DFT results

With r2SCAN, we obtain for the (V_Ga–Se_As) defect complex in zincblende gallium arsenide (F-43m, cubic) (remark: v_Ga can rearrange into a lower defect) a binding energy (positive if they attract) (Se_As(+1) + v_Ga(-1) → Se_As–v_Ga(0)) of 0.91 eV, a binding energy (positive if they attract) (Se_As(+1) + v_Ga(-2) → Se_As–v_Ga(-1)) of 1.16 eV and a binding energy (positive if they attract) (Se_As(+1) + v_Ga(-3) → Se_As–v_Ga(-2)) of 1.36 eV. Calculations on a random substitutional alloy of Ti3Al0.25Ge0.75C2 (P63/mmc, hexagonal) with r2SCAN yield a formation energy of -0.94 eV/atom. Calculations on diffusion of interstitial S in Zn3BeS4 (I-42m, tetragonal) (path: the easiest) with HSE06 on a learned potential's paths yield a migration barrier of 0.40 eV. Calculations on diffusion of interstitial Ti in yttrium oxyfluoride (YOF) (R-3m, rhombohedral) (rhombohedral, doubly positive, unpaired electrons: 2) with r2SCAN (remark: 1 of the search's elastic bands or relaxations gave no result, which could hide a lower path; r2SCAN's barrier changed by +0.44 eV from the smaller supercell to the larger, so it may not be converged in the cell's size; In r2SCAN the search met a form with two or more host atoms on other elements' sites, 3.8 eV under the path's top) yield a migration barrier (within the (0 0 1) plane) of 4.56 eV and a upper bound on the migration barrier (in all three dimensions) of 4.64 eV. With r2SCAN+rVV10, we obtain for PdZrTe2 (P3m1, trigonal) an exfoliation energy of 20.2 meV/Å², an exfoliation energy of 80 meV/atom and a layer step in vacuum level of 0.43 eV. With r2SCAN with HSE06 band edges, we obtain for the point defect Ta_Pb in PZT 50/50 (Pb2ZrTiO6) (R3m, rhombohedral) (3a position (0, 0, 0), optimal growth conditions for forming this defect) (remark: further charges may be stable) a formation energy with Fermi level in mid gap of 2.56 eV. Calculations on tetragonal indium monotelluride (110) (terminated by half a plane of In over Te) with r2SCAN+rVV10 yield an outer atoms move out from slab middle (In) of -0.41 Å. Calculations on the point defect H_i in SrCa3O4 (Pm-3m, cubic) with r2SCAN with HSE06 band edges yield a transition level above valence band (+1/-1) of 3.34 eV and a transition level below conduction band (+1/-1) of 1.68 eV.